{"formula": "Nb3PTe3", "sg": "P63/m", "xc": "r²SCAN", "colour CIELAB (L*)": 70, "colour CIELAB (a*)": -1, "colour CIELAB (b*)": 8, "colour CIELAB (C*)": 8}
{"formula": "TaNbGe", "sg": "Fmmm", "xc": "r²SCAN", "colour CIELAB (L*)": 79, "colour CIELAB (a*)": 0.00, "colour CIELAB (b*)": 2, "colour CIELAB (C*)": 2}
{"formula": "La3Pd2Pt", "sg": "Cmmm", "xc": "r²SCAN", "colour CIELAB (L*)": 77, "colour CIELAB (a*)": -8, "colour CIELAB (b*)": 5, "colour CIELAB (C*)": 10}
{"formula": "ScTi2Ni2", "sg": "P4/mbm", "xc": "r²SCAN", "colour CIELAB (L*)": 77, "colour CIELAB (a*)": 0.00, "colour CIELAB (b*)": 3, "colour CIELAB (C*)": 3}
{"formula": "WPd4Au", "sg": "Pmmm", "xc": "r²SCAN", "colour CIELAB (L*)": 84, "colour CIELAB (a*)": 0.00, "colour CIELAB (b*)": 1, "colour CIELAB (C*)": 1}
{"formula": "Au4SnSb", "sg": "C2/m", "xc": "r²SCAN", "colour CIELAB (L*)": 91, "colour CIELAB (a*)": 0.00, "colour CIELAB (b*)": 4, "colour CIELAB (C*)": 4}
{"formula": "Ta5W4Au", "sg": "P4/mmm", "xc": "r²SCAN", "colour CIELAB (L*)": 78, "colour CIELAB (a*)": 2, "colour CIELAB (b*)": 6, "colour CIELAB (C*)": 6}
{"formula": "Sc3TiNi8", "sg": "R3m", "xc": "r²SCAN", "colour CIELAB (L*)": 84, "colour CIELAB (a*)": 2, "colour CIELAB (b*)": 9, "colour CIELAB (C*)": 9}